Computed values

At the PBE level, Mo3InSe3 (P63/m) (ε_[11-20] = +1.5%, uniaxial) shows a strain energy per atom of 0.264 meV per atom and a tension-positive uniaxial stress of 0.308 GPa. At the r²SCAN level, SnPb2Si3Ge6 (P31m) ((0001) in-plane biaxial strain of -2.4%, no out-of-plane cell relaxation) shows a strain energy per atom of 14.98 meV per atom and an avg. in-plane stress (+ = tension) of -4.047 GPa. At the MACE-MPA-0 (machine-learned potential) level, CsCl-type nickel monoaluminide ((001)-plane biaxial strain: +0.75%) shows a strain energy per atom of 0.672 meV per atom and an avg. in-plane stress (+ = tension) of 1.208 GPa. At the PBE+D3(BJ) level, AlBNP (P-6m2) (+4.5% shear strain between [1-100] and [11-20]) shows a strain energy per atom of 12.38 meV per atom and a stress in shear of 6.297 GPa. According to Tersoff (force field), SiGe7 (Pmm2) (+0.5% biaxial strain in the (001) plane) has a strain energy per atom of 0.612 meV per atom and an avg. in-plane stress (+ = tension) of 0.876 GPa. At the SevenNet-l3i5 (machine-learned potential) level, CaAgCoAs2 (I-4m2) ((001)-plane biaxial strain: -0.5%) shows a strain energy per atom of 0.226 meV per atom and an avg. in-plane stress (+ = tension) of -0.385 GPa. At the MACE-MPA-0+D3(BJ) (machine-learned potential) level, HfPtS2Se2 (P2/m) (shear strain of +2.25% between the [001] and [010] directions) shows a strain energy per atom of 0.829 meV per atom and a stress in shear of 0.546 GPa. According to MACE-MPA-0 (machine-learned potential), Pb3Sn2S2Se3 (R3m) ((001) in-plane biaxial strain of +3%, no out-of-plane cell relaxation) has a strain energy per atom of 8.488 meV per atom and an avg. in-plane stress (+ = tension) of 1.697 GPa. At the r2SCAN+D3(BJ) level, TiSnS4 (Cm) (-2% biaxial strain in the (100) plane) shows a strain energy per atom of 9.518 meV per atom and an avg. in-plane stress (+ = tension) of -3.528 GPa. At the EDIP (force field) level, 6H-carborundum (P63mc) ((11-20)-plane biaxial strain: -2.4%) shows a strain energy per atom of 18.52 meV per atom and an avg. in-plane stress (+ = tension) of -12.01 GPa. According to GFN1-xTB (tight binding), Ga8PAs6Sb (Pmm2) ((001)-plane biaxial strain: +2%) has a strain energy per atom of 4.599 meV per atom and an avg. in-plane stress (+ = tension) of 1.488 GPa. At the WC level, magnesium tin nitride (P3m1) ((0001)-plane biaxial strain: -3%) shows a strain energy per atom of 21.37 meV per atom and an avg. in-plane stress (+ = tension) of -8.334 GPa. According to PBEsol, GeSi2 (Cm) (+1% uniaxial strain along [100]) has a strain energy per atom of 0.905 meV per atom and a tension-positive uniaxial stress of 1.398 GPa. At the PBE level, In6PAs3Sb2 (P3m1) (-2.4% biaxial strain in the (0001) plane) shows a strain energy per atom of 12.29 meV per atom and an avg. in-plane stress (+ = tension) of -2.533 GPa. According to PBE, Ga7P4Sb3 (Cm) ((001)-plane biaxial strain: -0.75%) has a strain energy per atom of 1.134 meV per atom and an avg. in-plane stress (+ = tension) of -0.907 GPa. According to PBE, Ba2SI2 (Ibam) (ε_[010] = -3%, uniaxial) has a strain energy per atom of 3.530 meV per atom and a tension-positive uniaxial stress of -0.818 GPa. According to PET-OMat-S (machine-learned potential), corundum-type Ti2O3 (R-3c) (+0.5% uniaxial strain along [11-20]) has a strain energy per atom of 0.154 meV per atom and a tension-positive uniaxial stress of 0.923 GPa. At the PET-OMat-S+D3(BJ) (machine-learned potential) level, In4Ga4S3Se5 (P3m1) (+2.25% shear strain between [1-100] and [0001]) shows a strain energy per atom of 0.327 meV per atom and a stress in shear of 0.180 GPa. At the PBE level, a nanosheet of carbon (isotropic in-plane strain of +1%) (remark: doubtful: it includes the strain energy of another functional's geometry) shows a strain energy per atom of 0.940 meV per atom. According to PET-MAD-S 1.6 (machine-learned potential), AgIn (R-3m) ((0001)-plane biaxial strain: +1%) has a strain energy per atom of 0.798 meV per atom and an avg. in-plane stress (+ = tension) of 0.610 GPa. At the PBE level, CaGa4O7 (C2/c) (-1% uniaxial strain along [001]) shows a strain energy per atom of 0.681 meV per atom and a tension-positive uniaxial stress of -1.404 GPa. At the PET-OMat-S (machine-learned potential) level, WC-type NbN (P-6m2) (+2.4% shear strain between [1-100] and [11-20]) shows a strain energy per atom of 3.743 meV per atom and a stress in shear of 4.619 GPa. At the LDA level, B5AlN6 (R3) (ε_[0001] = +2%, uniaxial) shows a strain energy per atom of 5.491 meV per atom and a tension-positive uniaxial stress of 13.59 GPa. At the MACE-MPA-0 (machine-learned potential) level, CdZn3S4 (P3m1) (+0.8% uniaxial strain along [0001]) shows a strain energy per atom of 0.446 meV per atom and a tension-positive uniaxial stress of 0.830 GPa. At the rigid-ion Morse (force field) level, BaSrZr2O6 (Amm2) (+3% biaxial strain in the (100) plane, other dimensions held) (remark: doubtful) shows a strain energy per atom of 33.58 meV per atom and an avg. in-plane stress (+ = tension) of 11.21 GPa. At the SevenNet-0 (machine-learned potential) level, Nb2Se3 (P21/m) ((001) in-plane biaxial strain of -1.5%, no out-of-plane cell relaxation) shows a strain energy per atom of 4.747 meV per atom and an avg. in-plane stress (+ = tension) of -2.582 GPa. At the r²SCAN level, 2H-gallium(III) antimonide (ε_[11-20] = -1.2%, uniaxial) shows a strain energy per atom of 1.287 meV per atom and a tension-positive uniaxial stress of -1.147 GPa. At the SevenNet-0 (machine-learned potential) level, PtNiSi (F-43m) (-1.5% biaxial strain in the (110) plane) shows a strain energy per atom of 3.327 meV per atom and an avg. in-plane stress (+ = tension) of -2.655 GPa. According to GFN1-xTB (tight binding), CoNi2Si6 (Immm) ((001)-plane biaxial strain: +3%) has a strain energy per atom of 10.14 meV per atom and an avg. in-plane stress (+ = tension) of 3.242 GPa. At the PBEsol level, perovskite caesium cadmium fluoride (under uniaxial strain of +2% in the [110] direction, other dimensions fixed) shows a strain energy per atom of 1.527 meV per atom and a tension-positive uniaxial stress of 1.818 GPa. At the r²SCAN level, SnGeSi6 (R3m) (+3.6% biaxial strain in the (0001) plane) shows a strain energy per atom of 32.42 meV per atom and an avg. in-plane stress (+ = tension) of 6.204 GPa. At the CHGNet 0.3.0 (machine-learned potential) level, Ba2ScNbO6 (Pmm2) ((010)-plane biaxial strain: +2.4%) shows a strain energy per atom of 9.753 meV per atom and an avg. in-plane stress (+ = tension) of 4.343 GPa.